## In4GaP4As (space group I-4m2)
r2SCAN+D3(BJ)-ATM results
remark: doubtful
static dielectric constant ε_0: 12.9

## rhombohedral La2Se3 (space group #167)
PBEsol results
static dielectric constant ε_0: 16.9

## brookite TiO2 (space group Pbca), -0.8% uniaxial strain along [001]
r2SCAN+D3(BJ)-ATM results
static dielectric constant ε_0: 58.5
measured: unstrained TiO2 (brookite, Pbca): static permittivity = 80 (natural mineral sample)

## orthorhombic ordered AlAs0.25P0.75 (space group #38)
PBEsol results
static dielectric constant ε_0: 10.8

## tetragonal ordered MgS0.4Te0.6 (space group #119), sheared by +5.4% between the [110] and [001] axes
PBEsol results
static dielectric constant ε_0: 8.1

## monoclinic ordered K1.5Rb0.5GeAs2 (space group #8)
PBEsol results
remark: doubtful
static dielectric constant ε_0: 12.5

## tetragonal PbCa4Te5 (space group #139)
r²SCAN results
static dielectric constant ε_0: 25.9

## triclinic Al2Cd2ZnTe6 (space group #1)
PBEsol results
static dielectric constant ε_0: 10.9

## CdTa2O6 (space group C2/m)
PBEsol results
static dielectric constant ε_0: 15.3

## hexagonal ZnBaCO3F2 (space group #176)
r²SCAN results
static dielectric constant ε_0: 10.4

## K2PdO2 (space group Cmc21)
r²SCAN results
static dielectric constant ε_0: 8.2

## orthorhombic ordered CsYMg0.5Cd0.5Se3 (space group #38), in the unit cell of Cs2Y2MgZnSe6
r²SCAN results
static dielectric constant ε_0: 10.6

## monoclinic PbK2SSe (space group #11)
PBEsol results
static dielectric constant ε_0: 10.0

## HfTiSn2C4 (space group P3m1), -3% biaxial strain in the (11-20) plane
PBEsol results
remark: doubtful
static dielectric constant ε_0: 18.7

## tetragonal Ga2Te3 (space group #109), biaxial ε_∥ = +1.5%, (001) plane
PBEsol results
remark: doubtful
static dielectric constant ε_0: 10.7

## monoclinic ordered NaAlS0.5Te0.5Se (space group #5), in the unit cell of Ag2Al2STeSe2
r²SCAN results
static dielectric constant ε_0: 6.8

## tetragonal Sr4SbPBr2 (space group #119), at a pressure of 2 GPa
PBEsol results
remark: doubtful
static dielectric constant ε_0: 13.9

## orthorhombic ordered Mg0.5Zn0.5S0.25Te0.75 (space group #25)
r²SCAN results
static dielectric constant ε_0: 9.1

## monoclinic MgH4O2Br2 (space group #12), in the unit cell of MgH4O2I2
PBEsol results
static dielectric constant ε_0: 7.6

## monoclinic ordered Cd0.5Zn0.5Sn0.5Ge0.5O2 (space group #6), sheared by +4.5% between the [010] and [001] axes
r²SCAN results
static dielectric constant ε_0: 16.7

## rhombohedral MgCaSe2 (space group #166)
PBEsol results
static dielectric constant ε_0: 14.1

## trigonal PdKO6Br (space group #149)
LDA results
static dielectric constant ε_0: 8.4

## monoclinic ordered Cs0.5K0.5AgO2 (space group #5), -3% biaxial strain in (001), no Poisson relaxation
r²SCAN results
static dielectric constant ε_0: 6.4

## GaAlP2 (space group C2/m), at 0.5 GPa
PBEsol results
remark: doubtful
static dielectric constant ε_0: 13.1